{"formula": "Zn at the Σ5 (310)[001] symmetric tilt grain boundary in bcc W", "case": "substituting for W, 6.3 solute atoms per nm²", "xc": "r²SCAN", "remark": "the solute changed the boundary's structure", "minimum Zn-W distance [angstrom]": 2.55, "shortest Zn–Zn interatomic distance [angstrom]": 3.17, "Q_Bader of solute Zn [e]": -0.49, "solute-induced expansion normal to the boundary (relative to the clean boundary) [angstrom]": -0.39}